1. adsorbed HF on Ru(0001) with preadsorbed O at 9.8 atoms/nm², cell cross-section 1.02 nm^2: RPBE//rev-vdW-DF2 (remark: the same calculation in rev-vdW-DF2 missed its lab check on clean surfaces; it binds differently on the clean surface) change in adsorption energy from the clean surface (positive if weaker) -0.04 eV
2. atomic hydrogen adsorbed on molybdenum (321) with hydrogen preadsorbed at 10.8 atoms/nm², cell cross-section 1.67 nm^2: r²SCAN+rVV10//rev-vdW-DF2 (remark: the same calculation in rev-vdW-DF2 missed its lab check on clean surfaces; the clean surface's cell may differ in width) change in adsorption energy from the clean surface (positive if weaker) 0.40 eV
3. RhCp(CO)2 adsorbed on Rh(111) precovered with 1.9 (Cp) per nm², cell cross-section 1.57 nm^2: RPBE//rev-vdW-DF2 (remark: the same calculation in rev-vdW-DF2 missed its lab check on clean surfaces; it may split as it lands) change in adsorption energy from the clean surface (positive if weaker) 0.48 eV